Relaxed structures from a DFT study of these cases:
- an O vacancy with added 2 F near the interface of HfO2/SiO2 on Si(001)
- an O vacancy near the interface of HfO2/SiO2 on Si(001)

They can include metastable forms and reference structures, such as a clean host or a free molecule. Learned potentials proposed many of the starting structures, and made any amorphous part.

A periodic cell (F2H4Hf33O129Si122), relaxed in r2SCAN:
290
Lattice="10.8885 0 0 0 10.8885 0 1.0762 -0.3654 37.9438" pbc="T T T"
O 2.872 2.735 0.12
O 8.337 8.117 0.174
Si 9.478 9.276 0.241
Si 4.05 3.863 0.265
Si 1.609 1.74 0.399
Si 2.021 7.054 0.354
Si 4.123 9.391 0.387
Si 7.53 1.805 0.544
Si 7.218 6.977 0.476
Si 9.203 3.585 0.578
Si 0.262 8.156 1.516
Si 2.848 0.056 1.585
Si 5.695 2.789 1.627
Si 8.505 0.028 1.69
Si 3.048 5.471 1.697
Si 5.652 8.205 1.718
Si 0.121 2.775 1.832
Si 8.331 5.391 1.771
Si 4.294 1.383 2.948
Si 1.583 4.166 3.047
Si 9.808 6.801 2.971
Si 1.553 9.537 2.971
Si 7.056 9.581 3.022
Si 6.95 4.109 3.132
Si 4.364 6.812 3.102
Si 9.805 1.302 3.17
Si 2.952 2.745 4.348
Si 8.428 8.174 4.341
Si 5.652 0.035 4.359
Si 8.372 2.713 4.416
Si 0.238 5.499 4.417
Si 2.935 8.197 4.361
Si 5.668 5.473 4.503
Si 0.281 10.843 4.464
Si 4.309 9.549 5.738
Si 1.631 1.377 5.758
Si 7.004 1.371 5.759
Si 4.277 4.087 5.773
Si 9.758 4.098 5.75
Si 7.08 6.841 5.772
Si 1.594 6.853 5.759
Si 9.76 9.506 5.768
Si 2.975 0.026 7.133
Si 8.39 0.006 7.087
Si 0.242 2.733 7.104
Si 5.659 2.737 7.115
Si 2.939 5.477 7.108
Si 8.411 5.456 7.133
Si 0.231 8.169 7.138
Si 5.688 8.194 7.107
Si 4.335 1.388 8.5
Si 9.746 1.369 8.453
Si 1.595 4.115 8.462
Si 7.023 4.09 8.475
Si 4.325 6.812 8.467
Si 9.763 6.814 8.502
Si 1.597 9.538 8.476
Si 7.054 9.551 8.47
Si 5.717 0.025 9.831
Si 11.087 -0.01 9.812
Si 8.374 2.715 9.827
Si 2.985 2.794 9.825
Si 5.673 5.447 9.847
Si 11.118 5.442 9.835
Si 2.981 8.184 9.827
Si 8.396 8.189 9.849
Si 1.591 1.388 11.065
Si 7.047 1.356 11.248
Si 9.722 4.091 11.165
Si 1.6 6.816 11.163
Si 7.024 6.827 11.195
Si 4.384 9.541 11.171
Si 9.734 9.544 11.248
Si 4.349 4.109 11.271
Si 3.005 0.088 12.385
Si 11.08 2.663 12.424
Si 8.406 5.499 12.54
Si 11.155 8.176 12.539
Si 5.731 2.72 12.643
Si 2.957 5.53 12.569
Si 5.722 8.194 12.606
Si 8.351 -0.027 12.67
Si 1.554 4.029 13.71
Si 1.699 9.603 13.717
Si 4.299 1.312 13.925
Si 9.797 1.329 13.916
Si 9.806 6.826 13.921
Si 7.124 4.144 13.97
Si 4.25 6.977 13.988
Si 7.024 9.502 14.139
F 4.379 4.132 14.782
Si 0.555 0.151 15.129
Si 2.625 2.491 15.089
Si 10.984 5.178 15.083
Si 5.427 5.335 15.128
Si 8.77 2.981 15.197
Si 3.297 8.794 15.221
Si 5.118 10.41 15.238
Si 8.36 7.936 15.434
O 1.566 1.339 15.582
O 9.889 4.087 15.703
F 7.214 6.822 15.742
H 0.884 5.81 16.165
O 8.166 2.228 16.516
O 2.946 3.229 16.495
O 11.186 10.208 16.527
H 5.406 -0.046 16.636
O 5.243 5.52 16.738
O 2.502 8.657 16.684
O 8.953 8.157 16.951
Si 1.296 9.381 17.525
O 6.415 3.536 17.904
Si 7.826 2.743 18.014
Si 2.551 3.412 18.031
O 10.024 5.956 17.983
O 1.027 4.004 18.136
Si 5.311 4.698 18.122
Si 9.806 7.546 18.209
O 11.249 8.278 18.258
O 9.17 3.53 18.513
O 3.798 4.315 18.599
O 1.984 10.327 18.643
Si 10.459 4.538 18.666
O 2.691 1.989 18.758
O 7.45 1.512 18.968
O 5.959 5.591 19.307
Si 2.045 0.77 19.572
O 9 7.776 19.626
O 11.409 1.241 19.9
O 6.622 10.095 19.989
O 10.669 4.802 20.236
Si 7.493 0.567 20.265
O 9.08 0.257 20.483
Si 6.364 5.198 20.827
O 2.873 0.528 20.931
Si 10.353 1.031 21.078
O 7.801 4.536 21.116
Si 9.179 8.01 21.228
Hf 5.971 8.815 21.32
O 5.252 4.165 21.437
O 6.355 6.673 21.526
O 7.022 1.244 21.646
O 10.354 8.964 21.594
O 3.223 5.762 21.676
Hf 9.691 4.474 21.85
O 10.014 2.43 21.905
O 4.122 8.238 21.894
O 7.834 8.59 22.05
O 9.294 6.598 22.081
O 2.829 3.141 22.182
Si 3.862 4.369 22.203
O 1.525 7.701 22.169
O 11.006 0.287 22.364
Si 2.989 7.19 22.383
O 5.366 10.288 22.588
Hf 3.124 1.033 22.825
Hf 0.668 9.24 23.142
O 11.273 4.825 23.158
Hf 7.563 6.65 23.338
O 2.558 9.951 23.325
Hf 6.554 0.865 23.54
O 4.883 1.974 23.599
O 1.563 1.819 23.753
O 6.451 5.019 23.823
O 3.819 4.607 23.86
Hf 10.41 1.546 23.978
O 8.385 1.994 24.006
O 8.841 4.879 23.959
O 3.328 7.211 24.058
O 5.862 7.627 24.051
Hf 4.421 9.197 24.137
Hf 1.823 3.836 24.185
Hf 10.412 6.04 24.746
O 11.441 7.835 24.676
O 10.611 10.607 24.75
O 8.713 7.464 24.794
O 6.201 10.159 24.898
Hf 7.483 3.618 25.017
Hf 5.021 5.931 24.989
O 3.697 0.351 25.063
O 10.977 3.087 25.271
O 1.363 5.488 25.479
O 6.564 1.681 25.555
Hf 4.526 2.211 25.735
O 2.698 3.018 25.909
O 5.571 4.022 25.934
Hf 2.14 7.325 26.017
O 3.701 8.781 26.04
O 6.684 6.278 26.327
O 3.744 6.03 26.515
O 8.582 9.777 26.531
O 9.769 6 26.618
Hf 6.797 -0.237 26.762
Hf 8.279 7.596 26.789
Hf 10.501 10.423 26.8
O 1.436 0.782 26.855
O 7.979 3.764 26.909
O 1.264 9.127 26.875
Hf 3 10.482 26.91
O 9.905 1.458 27.036
Hf 0.922 2.721 27.166
O 4.676 0.892 27.357
O 6.475 8.82 27.558
Hf 6.494 4.922 27.896
O 9.958 7.954 28.022
O 1.932 6.912 28.078
O 7.251 1.138 28.196
O 10.372 3.92 28.207
O 2.224 3.799 28.325
Hf 8.859 2.501 28.38
O 4.889 3.669 28.452
Hf 3.363 5.478 28.497
O 8.005 6.181 28.554
Hf 9.937 5.861 28.755
O 5.209 6.392 28.852
O 2.755 9.729 28.87
O 10.602 10.34 28.882
Hf 11.708 8.518 28.98
Hf 5.583 1.884 29.207
O 0.911 1.874 29.35
O 7.284 3.477 29.406
Hf 5.751 8.332 29.39
O 5.396 10.489 29.662
O 3.714 1.512 29.898
O 11.054 6.942 30.114
Hf 2.344 2.975 30.203
O 9.264 1.888 30.275
O 2.896 5.116 30.384
O 7.368 8.21 30.368
Hf 3.592 10.368 30.522
Hf 10.886 0.497 30.589
O 9.523 4.673 30.74
O 4.388 8.474 30.887
O 0.91 9.367 30.887
O 5.837 2.507 31.236
Hf 7.915 3.251 31.395
O 1.931 0.863 31.606
O 1.041 3.693 31.653
Si 7.698 8.41 31.937
Si 10.563 4.51 31.957
O 3.488 3.383 32.074
O 7.059 4.935 32.071
Hf 11.152 7.872 32.137
O 9.159 7.85 32.2
O 9.867 0.099 32.277
O 2.382 7.215 32.256
O 7.447 9.958 32.307
Si 4.819 2.601 32.511
Hf 2.501 5.188 32.46
O 7.792 1.712 32.627
O 11.222 5.819 32.623
O 3.196 9.84 32.697
O 6.487 7.596 32.754
Si 8.393 0.252 32.919
O 4.248 1.117 32.881
O 4.712 5.947 32.944
Si 2.734 0.478 32.992
Hf 4.043 7.956 32.955
O 9.744 3.596 33.059
Si 6.363 5.943 33.09
O 5.435 3.316 33.84
O 11.19 8.726 33.924
O 1.914 0.78 34.314
O 2.424 5.203 34.421
O 8.248 0.068 34.541
O 7.177 5.841 34.501
Si 9.97 3.443 34.72
O 3.402 7.624 34.812
O 11.497 2.887 35.057
O 8.775 2.515 35.25
O 9.249 7.473 35.231
O 3.477 2.547 35.319
O 9.629 4.918 35.272
Si 1.947 1.964 35.435
Si 5.105 2.802 35.368
Si 2.43 6.459 35.437
Si 10.746 8.145 35.354
O 6.187 1.572 35.52
Si 8.477 6.066 35.463
Si 7.801 1.245 35.553
O 11.811 6.986 35.727
O 5.439 3.817 36.602
O 10.804 9.235 36.587
O 1.86 1.277 36.9
O 2.865 5.891 36.898
O 8.156 0.782 37.05
O 7.861 6 36.965
H 5.848 9.594 37.118
H 10.768 3.645 37.194
O 4.119 7.887 37.856

A periodic cell (F2H4Hf33O129Si122), relaxed in r2SCAN:
290
Lattice="10.8885 0 0 0 10.8885 0 1.0762 -0.3654 37.9438" pbc="T T T"
O 2.841 2.747 0.133
O 8.301 8.131 0.185
Si 4.022 3.87 0.277
Si 9.449 9.283 0.251
Si 1.579 1.75 0.408
Si 1.99 7.062 0.364
Si 4.086 9.403 0.404
Si 7.187 6.987 0.483
Si 7.499 1.814 0.555
Si 9.167 3.596 0.591
Si 0.227 8.161 1.529
Si 2.81 0.066 1.602
Si 5.661 2.793 1.641
Si 8.471 0.036 1.702
Si 3.015 5.479 1.708
Si 5.616 8.21 1.728
Si 0.086 2.782 1.842
Si 8.292 5.4 1.785
Si 4.255 1.393 2.963
Si 9.768 6.81 2.985
Si 1.511 9.546 2.987
Si 7.016 9.59 3.031
Si 6.909 4.118 3.147
Si 1.544 4.176 3.058
Si 4.325 6.821 3.117
Si 9.767 1.312 3.183
Si 5.61 0.041 4.371
Si 8.33 2.721 4.431
Si 2.91 2.755 4.361
Si 0.195 5.506 4.429
Si 2.893 8.204 4.376
Si 8.384 8.183 4.353
Si 0.237 -0.036 4.482
Si 5.625 5.481 4.522
Si 1.587 1.39 5.774
Si 6.96 1.377 5.772
Si 4.228 4.096 5.792
Si 9.713 4.108 5.765
Si 1.545 6.862 5.773
Si 7.039 6.853 5.789
Si 9.71 9.515 5.783
Si 4.264 9.559 5.753
Si 2.928 0.036 7.148
Si 8.337 0.011 7.109
Si 5.612 2.742 7.128
Si 11.082 2.743 7.121
Si 2.884 5.484 7.126
Si 5.643 8.206 7.124
Si 8.37 5.468 7.15
Si 11.067 8.177 7.152
Si 4.29 1.393 8.519
Si 9.697 1.375 8.467
Si 1.534 4.129 8.489
Si 6.976 4.098 8.483
Si 4.272 6.825 8.475
Si 9.715 6.828 8.528
Si 1.539 9.552 8.485
Si 7.001 9.559 8.502
Si 11.027 -0.007 9.831
Si 8.327 2.725 9.836
Si 2.926 2.793 9.834
Si 5.62 5.457 9.845
Si 2.925 8.203 9.829
Si 5.664 0.035 9.869
Si 11.066 5.464 9.876
Si 8.343 8.195 9.881
Si 1.532 1.394 11.079
Si 9.653 4.103 11.191
Si 6.952 6.824 11.212
Si 1.559 6.855 11.189
Si 4.306 9.551 11.195
Si 7.016 1.37 11.271
Si 4.291 4.12 11.264
Si 9.677 9.554 11.28
Si 2.921 0.089 12.422
Si 11.033 2.682 12.431
Si 5.655 2.729 12.635
Si 2.925 5.542 12.574
Si 8.288 5.465 12.574
Si 5.622 8.174 12.615
Si 11.095 8.185 12.578
Si 8.295 -0.016 12.711
Si 1.505 4.083 13.693
Si 1.622 9.628 13.794
Si 4.262 1.327 13.918
Si 9.785 1.347 13.933
Si 9.703 6.8 13.902
Si 6.985 4.098 14.03
Si 4.186 6.931 14.044
Si 6.912 9.471 14.126
Si 2.64 2.585 15.035
Si 10.913 5.2 15.076
Si 0.555 0.244 15.228
Si 8.722 2.971 15.198
F 9.642 9.534 15.217
Si 5.053 10.417 15.248
Si 5.729 5.692 15.28
Si 3.242 8.791 15.253
Si 8.608 8.281 15.373
O 1.562 1.489 15.55
O 9.821 4.104 15.689
F 6.942 6.715 15.687
H 0.812 5.838 16.153
O 3.078 3.367 16.395
O 8.19 2.183 16.529
H 5.361 -0.041 16.642
O 5.09 5.42 16.748
O 2.485 8.663 16.734
O 0.476 10.474 16.734
O 8.78 7.974 16.988
Si 1.313 9.403 17.611
Si 2.603 3.348 17.945
O 6.501 3.577 17.873
Si 7.874 2.727 18.021
O 10.07 5.911 18.02
O 1.086 3.956 18.088
Si 5.313 4.637 18.143
Si 9.758 7.492 18.2
O 11.162 8.296 18.176
O 2.68 1.84 18.508
O 9.242 3.471 18.516
O 3.842 4.153 18.656
Si 10.527 4.487 18.664
O 2.019 10.181 18.849
O 7.435 1.532 18.992
O 5.934 5.57 19.31
Si 2.108 0.754 19.553
O 8.999 7.733 19.643
O 0.611 1.293 19.913
O 6.688 10.089 19.996
O 10.749 4.734 20.236
Si 7.551 0.565 20.269
O 9.153 0.289 20.422
Si 6.391 5.2 20.824
O 2.995 0.651 20.895
Si 10.413 1.053 21.059
O 7.839 4.547 21.086
Si 9.206 8.002 21.233
Hf 6.011 8.822 21.326
O 5.293 4.168 21.462
O 6.39 6.678 21.516
O 10.376 8.969 21.583
O 7.109 1.219 21.669
O 3.27 5.78 21.673
Hf 9.727 4.479 21.839
O 10.043 2.433 21.908
O 4.157 8.256 21.891
O 9.334 6.595 22.091
O 7.869 8.585 22.066
O 2.852 3.172 22.197
Si 3.897 4.389 22.214
O 1.559 7.715 22.154
O 11.05 0.295 22.345
Si 3.024 7.208 22.377
O 5.407 10.299 22.589
Hf 3.162 1.064 22.815
Hf 0.7 9.251 23.126
O 11.296 4.834 23.157
Hf 7.59 6.657 23.341
O 2.591 9.979 23.292
Hf 6.589 0.87 23.553
O 4.918 1.986 23.599
O 1.591 1.833 23.747
O 6.475 5.032 23.83
O 3.845 4.629 23.869
Hf 10.44 1.557 23.965
O 8.415 2.007 24.019
O 8.865 4.884 23.961
O 5.887 7.639 24.046
O 3.352 7.232 24.053
Hf 4.444 9.216 24.131
Hf 1.85 3.849 24.186
Hf 10.433 6.053 24.742
O 11.467 7.847 24.663
O 10.635 10.619 24.74
O 8.734 7.472 24.797
O 6.223 10.168 24.905
Hf 7.509 3.629 25.023
Hf 5.047 5.95 24.995
O 3.72 0.362 25.062
O 11.001 3.093 25.268
O 1.383 5.501 25.478
O 6.589 1.691 25.563
Hf 4.55 2.224 25.737
O 2.722 3.028 25.91
O 5.594 4.035 25.941
Hf 2.159 7.338 26.015
O 3.718 8.795 26.035
O 6.702 6.294 26.334
O 3.763 6.046 26.515
O 8.603 9.787 26.532
O 9.791 6.013 26.617
Hf 6.82 -0.226 26.77
Hf 8.3 7.605 26.793
Hf 10.522 10.439 26.794
O 1.455 0.794 26.853
O 7.999 3.778 26.916
O 1.281 9.138 26.873
Hf 3.021 10.494 26.908
O 9.922 1.47 27.04
Hf 0.937 2.732 27.164
O 4.692 0.906 27.361
O 6.493 8.834 27.566
Hf 6.509 4.933 27.9
O 9.974 7.963 28.027
O 1.946 6.923 28.076
O 7.266 1.149 28.205
O 10.39 3.931 28.21
O 2.238 3.809 28.325
Hf 8.876 2.513 28.385
O 4.903 3.682 28.456
Hf 3.377 5.489 28.498
O 8.023 6.19 28.556
Hf 9.955 5.871 28.757
O 5.222 6.404 28.856
O 2.771 9.74 28.869
O 10.619 10.351 28.878
Hf 0.834 8.53 28.981
Hf 5.595 1.895 29.213
O 0.921 1.884 29.351
O 7.295 3.487 29.41
Hf 5.758 8.346 29.394
O 5.405 10.504 29.669
O 3.723 1.525 29.902
O 11.068 6.954 30.118
Hf 2.351 2.988 30.205
O 9.277 1.9 30.28
O 2.902 5.13 30.384
O 7.373 8.219 30.372
Hf 3.599 10.382 30.526
Hf 10.895 0.507 30.589
O 9.531 4.685 30.742
O 4.395 8.489 30.893
O 0.919 9.38 30.889
O 5.844 2.52 31.244
Hf 7.923 3.263 31.4
O 1.937 0.876 31.608
O 1.047 3.707 31.656
Si 7.703 8.419 31.941
Si 10.569 4.523 31.961
O 3.493 3.397 32.074
O 7.062 4.945 32.075
Hf 11.157 7.886 32.14
O 9.164 7.857 32.201
O 9.873 0.106 32.278
O 2.386 7.23 32.26
O 7.454 9.967 32.312
Si 4.822 2.615 32.516
Hf 2.506 5.202 32.462
O 7.801 1.722 32.629
O 11.227 5.833 32.626
O 3.2 9.854 32.703
O 6.492 7.606 32.758
Si 8.4 0.261 32.922
O 4.25 1.132 32.888
O 4.713 5.96 32.944
Si 2.736 0.492 32.996
Hf 4.046 7.97 32.961
O 9.747 3.611 33.063
Si 6.363 5.953 33.092
O 5.43 3.332 33.849
O 11.182 8.738 33.93
O 1.909 0.793 34.315
O 2.425 5.214 34.423
O 8.25 0.08 34.545
O 7.17 5.848 34.506
Si 9.966 3.455 34.725
O 3.401 7.632 34.817
O 11.491 2.9 35.064
O 9.241 7.481 35.237
O 8.77 2.527 35.252
O 3.47 2.554 35.326
O 9.623 4.929 35.279
Si 1.938 1.973 35.439
Si 5.097 2.812 35.375
Si 2.425 6.469 35.44
Si 10.738 8.154 35.359
O 6.182 1.583 35.52
Si 8.469 6.074 35.469
Si 7.795 1.257 35.554
O 11.806 6.997 35.727
O 5.423 3.82 36.617
O 10.787 9.239 36.598
O 1.842 1.285 36.904
O 2.85 5.899 36.904
O 7.846 6.008 36.968
O 8.141 0.796 37.054
H 5.811 9.611 37.137
H 10.73 3.655 37.207
O 4.079 7.903 37.871

A periodic cell (F2H4Hf33O129Si122), relaxed in r2SCAN:
290
Lattice="10.8885 0 0 0 10.8885 0 1.0762 -0.3654 37.9438" pbc="T T T"
O 2.854 2.715 0.125
O 8.315 8.1 0.18
Si 9.461 9.255 0.249
Si 4.033 3.84 0.273
Si 1.591 1.72 0.399
Si 2.002 7.028 0.356
Si 4.103 9.367 0.396
Si 7.511 1.782 0.548
Si 7.199 6.958 0.479
Si 9.181 3.561 0.586
Si 0.24 8.125 1.519
Si 2.824 0.032 1.587
Si 5.673 2.76 1.632
Si 8.48 0.003 1.698
Si 3.023 5.444 1.704
Si 5.629 8.177 1.726
Si 0.098 2.745 1.838
Si 8.305 5.367 1.776
Si 4.268 1.355 2.953
Si 9.783 6.775 2.976
Si 1.529 9.506 2.971
Si 7.03 9.554 3.029
Si 1.557 4.137 3.055
Si 6.924 4.082 3.136
Si 4.338 6.783 3.111
Si 9.78 1.275 3.179
Si 8.4 8.145 4.347
Si 5.622 0.005 4.366
Si 2.924 2.712 4.355
Si 8.34 2.685 4.424
Si 0.206 5.468 4.423
Si 2.905 8.167 4.367
Si 5.639 5.44 4.512
Si 0.255 10.804 4.465
Si 4.28 9.517 5.745
Si 1.605 1.333 5.76
Si 6.971 1.341 5.767
Si 4.246 4.052 5.783
Si 9.725 4.069 5.758
Si 1.559 6.824 5.765
Si 7.055 6.808 5.777
Si 9.73 9.476 5.776
Si 2.947 -0.012 7.147
Si 8.358 -0.022 7.095
Si 0.203 2.681 7.091
Si 5.624 2.702 7.131
Si 2.9 5.442 7.11
Si 8.379 5.425 7.149
Si 11.078 8.132 7.15
Si 5.664 8.162 7.108
Si 1.549 4.058 8.441
Si 4.307 1.347 8.524
Si 9.705 1.346 8.467
Si 6.989 4.054 8.491
Si 4.296 6.778 8.457
Si 9.724 6.782 8.53
Si 1.551 9.506 8.482
Si 7.029 9.517 8.476
Si 11.039 -0.04 9.819
Si 2.927 2.753 9.824
Si 5.633 5.416 9.85
Si 11.065 5.353 9.823
Si 2.942 8.14 9.808
Si 5.712 -0.01 9.852
Si 8.338 2.692 9.861
Si 8.357 8.17 9.88
Si 1.522 1.37 11.078
Si 1.592 6.697 11.096
Si 4.346 9.498 11.145
Si 9.667 4.064 11.231
Si 6.97 6.793 11.208
Si 7.051 1.31 11.296
Si 4.304 4.061 11.259
Si 9.709 9.525 11.277
Si 2.98 0.075 12.335
Si 11.139 8.039 12.418
Si 11.022 2.616 12.49
Si 5.661 2.673 12.632
Si 2.916 5.447 12.58
Si 8.326 5.493 12.605
Si 5.617 8.131 12.599
Si 8.356 -0.043 12.771
Si 1.762 9.415 13.527
Si 1.469 4.029 13.748
Si 4.228 1.302 13.919
Si 9.737 6.9 13.936
Si 6.958 4.102 13.991
Si 4.157 6.885 14.02
Si 9.744 1.397 14.078
Si 6.893 9.447 14.098
O 0.622 10.166 14.415
Si 2.607 2.528 15.107
Si 10.899 5.245 15.083
Si 8.664 3.066 15.215
Si 5.715 5.675 15.223
Si 3.249 8.771 15.194
Si 5.045 10.395 15.23
F 6.955 6.701 15.505
Si 8.536 8.345 15.453
Si 11.274 0.321 15.64
O 1.641 1.374 15.749
O 9.766 4.199 15.708
F 9.326 9.749 15.734
H 0.834 5.849 16.153
O 3.101 3.385 16.408
H 5.353 -0.075 16.628
O 8.137 2.292 16.556
O 2.298 8.823 16.564
O 5.154 5.48 16.733
O 8.582 7.814 17.02
Si 1.128 9.67 17.387
Si 2.618 3.449 17.957
O 6.471 3.631 17.979
O 10.938 8.589 17.971
Si 7.869 2.819 18.058
O 1.088 4.023 18.07
O 10.194 6.039 18.079
Si 5.318 4.742 18.155
Si 9.691 7.575 18.185
O 9.236 3.599 18.508
O 2.72 1.979 18.596
O 3.824 4.314 18.642
Si 10.551 4.573 18.68
O 1.879 10.37 18.66
O 7.494 1.591 19.013
O 5.934 5.689 19.315
Si 2.064 0.844 19.525
O 8.988 7.801 19.657
O 0.579 1.404 19.909
O 6.693 10.137 19.991
Si 7.565 0.606 20.276
O 10.777 4.755 20.259
O 9.162 0.308 20.445
Si 6.398 5.259 20.814
O 2.929 0.614 20.867
Si 10.41 1.101 21.069
O 7.844 4.594 21.06
Si 9.197 8.047 21.248
Hf 6.015 8.86 21.316
O 5.298 4.214 21.433
O 6.402 6.721 21.536
O 10.373 9.003 21.601
O 7.112 1.256 21.674
O 3.261 5.804 21.663
Hf 9.723 4.516 21.842
O 10.026 2.466 21.931
O 4.168 8.275 21.891
O 9.326 6.632 22.094
O 1.565 7.748 22.146
O 7.863 8.634 22.081
O 2.868 3.183 22.159
Si 3.899 4.411 22.188
O 11.075 0.335 22.335
Si 3.026 7.231 22.371
O 5.399 10.328 22.581
Hf 3.157 1.076 22.781
Hf 0.707 9.28 23.129
O 11.301 4.861 23.156
O 2.599 10 23.291
Hf 7.588 6.687 23.356
Hf 6.589 0.89 23.553
O 4.91 1.997 23.59
O 1.607 1.859 23.739
O 3.848 4.643 23.847
O 6.479 5.05 23.82
Hf 10.446 1.582 23.967
O 8.419 2.021 24.03
O 8.867 4.908 23.96
O 3.354 7.249 24.047
O 5.887 7.657 24.064
Hf 4.447 9.236 24.133
Hf 1.857 3.871 24.177
Hf 10.439 6.074 24.743
O 11.476 7.866 24.66
O 10.644 10.638 24.731
O 8.746 7.497 24.803
O 6.234 10.182 24.896
Hf 7.511 3.647 25.02
Hf 5.046 5.958 24.988
O 3.729 0.37 25.066
O 11.009 3.113 25.261
O 1.389 5.518 25.475
O 6.585 1.706 25.558
Hf 4.547 2.232 25.728
O 2.725 3.051 25.902
O 5.594 4.046 25.93
Hf 2.166 7.354 26.012
O 3.724 8.808 26.035
O 6.713 6.297 26.325
O 3.768 6.058 26.51
O 8.611 9.802 26.531
O 9.798 6.024 26.616
Hf 6.826 -0.217 26.764
O 1.463 0.808 26.845
Hf 8.304 7.617 26.796
Hf 10.53 10.454 26.788
O 8.003 3.786 26.912
O 1.285 9.15 26.871
Hf 3.027 10.506 26.911
O 9.931 1.485 27.03
Hf 0.944 2.747 27.157
O 4.697 0.918 27.359
O 6.502 8.841 27.558
Hf 6.515 4.942 27.895
O 9.975 7.97 28.031
O 1.954 6.936 28.073
O 7.274 1.157 28.196
O 10.395 3.939 28.206
O 2.245 3.818 28.319
Hf 8.883 2.521 28.38
O 4.909 3.691 28.449
Hf 3.382 5.498 28.492
O 8.026 6.197 28.554
Hf 9.958 5.878 28.756
O 5.227 6.412 28.847
O 2.774 9.75 28.871
O 10.625 10.362 28.869
Hf 0.837 8.537 28.979
Hf 5.602 1.905 29.203
O 0.927 1.891 29.344
O 7.301 3.492 29.405
Hf 5.766 8.351 29.388
O 5.415 10.507 29.659
O 3.732 1.531 29.895
O 11.077 6.955 30.114
Hf 2.359 2.992 30.197
O 9.282 1.905 30.274
O 2.912 5.133 30.378
O 7.38 8.216 30.366
Hf 3.614 10.387 30.522
Hf 10.902 0.512 30.583
O 9.536 4.687 30.739
O 4.406 8.492 30.889
O 0.914 9.382 30.885
O 5.851 2.522 31.236
Hf 7.928 3.263 31.395
O 1.944 0.876 31.599
O 1.054 3.709 31.647
Si 7.708 8.418 31.935
Si 10.575 4.522 31.957
O 3.5 3.397 32.068
O 7.068 4.946 32.068
Hf 11.161 7.885 32.136
O 9.169 7.857 32.197
O 9.879 0.108 32.27
O 2.392 7.231 32.254
O 7.459 9.968 32.299
Si 4.828 2.614 32.509
Hf 2.512 5.202 32.453
O 7.805 1.721 32.623
O 11.232 5.832 32.622
O 3.204 9.852 32.696
O 6.499 7.606 32.755
Si 8.405 0.26 32.911
O 4.256 1.128 32.874
O 4.719 5.959 32.936
Si 2.741 0.489 32.988
Hf 4.051 7.968 32.957
O 9.756 3.605 33.057
Si 6.369 5.952 33.086
O 5.436 3.325 33.845
O 11.189 8.731 33.929
O 1.914 0.787 34.306
O 2.433 5.204 34.413
O 8.257 0.071 34.533
O 7.177 5.843 34.5
Si 9.974 3.445 34.719
O 3.408 7.622 34.813
O 11.5 2.891 35.059
O 8.78 2.515 35.246
O 9.249 7.469 35.234
O 3.479 2.542 35.32
O 9.629 4.918 35.274
Si 1.946 1.963 35.434
Si 5.106 2.799 35.369
Si 2.434 6.455 35.433
Si 10.746 8.141 35.356
Si 7.804 1.244 35.547
O 6.191 1.57 35.511
Si 8.475 6.063 35.464
O 11.815 6.983 35.721
O 5.432 3.801 36.615
O 10.796 9.221 36.599
O 1.851 1.267 36.895
O 2.858 5.874 36.892
O 8.152 0.774 37.043
O 7.851 5.989 36.962
H 5.831 9.57 37.128
H 10.746 3.617 37.201
O 4.098 7.865 37.866
